Calculated properties

## BeHg$_4$Se$_5$ (I$\bar{4}$), P$_\text{Se}$ (next to 4 Hg), 20% P doping
rMS-RPBEl results
calculated energy of the lowest unoccupied state relative to the highest occupied state: 0.000 eV

## Pb$_4$O$_7$Br (P1), pair arrangement: intermediate
r2SCAN+D3(BJ) results
calculated energy of the lowest unoccupied state relative to the highest occupied state: 0.000 eV

## SrAu$_4$Sn (F$\bar{4}$3m), V$_\text{Sn}^{×}$, supercell size: 24 atoms
GGA-PBEsol results
calculated energy of the lowest unoccupied state relative to the highest occupied state: 0.000 eV

## Cd5S2Se2Te (P1), neutral Cu interstitial, 30-atom cell
optB88-vdW results
calculated energy of the lowest unoccupied state relative to the highest occupied state: 0.000 eV

## ordered Sn$_{0.375}$Ge$_{0.625}$Se$_{0.375}$Te$_{0.625}$ (Pm), Bi$_\text{Sn}$ (site 3 of 3), 1/6 substitution
optB88-vdW results
calculated energy of the lowest unoccupied state relative to the highest occupied state: 0.000 eV

## TlCuSe (P4/nmm)
vdW-DF3-opt1 results
calculated energy of the lowest unoccupied state relative to the highest occupied state: 0.040 eV

## BaLaNiRuO$_6$ (I$\bar{4}$), Fe$_\text{Ru}$, 1/4 substitution
BEEF-vdW results
calculated energy of the lowest unoccupied state relative to the highest occupied state: 0.000 eV

## ordered Hf$_{0.75}$Zr$_{0.25}$S$_{1.25}$Te$_{0.75}$ (Pm), V$_\text{S}^{×}$ (site 3 of 5), supercell size: 24 atoms
HISS results
calculated energy of the lowest unoccupied state relative to the highest occupied state: 0.000 eV
total spin magnetic moment of the cell: 2 μB
max. atomic spin moment m$_s$: 0.269 μB